r2SCAN+U run on hexagonal MnP2O7 (No. 176) finished: volume = 12.2 A^3/atom
r²SCAN run on monoclinic Mg17PdGa11 (No. 8) finished: average QTAIM atomic volume of Mg = 8.1 Å^3, average QTAIM atomic volume of Pd = 40.8 Å^3, average QTAIM atomic volume of Ga = 33.7 Å^3
r²SCAN run on tetragonal Ir4Zn5 (No. 139) finished: 5d-projected local density of states at the Fermi level per eV per iridium atom = 0.92, 3d-projected local density of states at the Fermi level per eV per zinc atom = 0.017
r²SCAN run on orthorhombic Cu4Si (No. 74) finished: volume = 11.7 A^3/atom
r2SCAN+rVV10 run on trigonal HfZr2Se6 (No. 162) finished: shear modulus = 24.2 GPa, elastic modulus = 58.9 GPa, Poisson's ratio = 0.22, crystal density = 6.04 g/cc, bulk modulus −V(∂P/∂V) = 28.7 GPa, elastic anisotropy (universal index) = 3.4
r²SCAN run on Pt2RhIn (P4/mmm) finished: average Bader charge of Pt = -0.47 e, average Bader charge of Rh = -0.11 e, average Bader charge of In = 1.05 e
r²SCAN run on tetragonal LaYAgZn (No. 99) finished: magnetic moment = 0.04 μB/atom
r²SCAN run on La2Pd4AuGa3 (P-4m2) finished: stiffness coefficient c11 = 113 GPa, stiffness coefficient c12 = 89.5 GPa, stiffness coefficient c13 = 111 GPa, stiffness coefficient c33 = 123 GPa, stiffness coefficient c44 = 21.9 GPa, stiffness coefficient c66 = 6.3 GPa